Calculated properties

* O-vacancy defect near the interface of an amorphous HfO₂ film on amorphous In₂O₃, 1.0 Å from interface 1 in a-HfO₂, coordinated by 3 Hf and 1 In: TASK (remark: one site in one model; one charge is only metastable; not converged with the cell's size; the same calculation in HSE06 missed its lab check) thermodynamic charge-state transition energy (+1/0) measured from the valence band top of amorphous In₂O₃ 2.04 eV